formula  symmetry  functional  remark  volume [Å³ per atom]
SrAg2GaS4  I-42m  MACE-MPA-0 (machine-learned potential)  -  22
La2Ni3MnSi4  P-4m2  HSE06  doubtful  17
AsHf2  I4/mmm, #139  PBEsol  -  19
ordered RhAl0.125Ga0.875  R3, #146  PET-OMAD-S+D3(BJ) (machine-learned potential)  -  13
BaFeSi3  I4mm, #107  PBEsol  -  18
TaNbCr3Co  P2/m  PBEsol  -  13
H3LiMg  R-3, #148  r2SCAN  -  9
PtSr2Zn  P21/m, #11  r2SCAN  -  29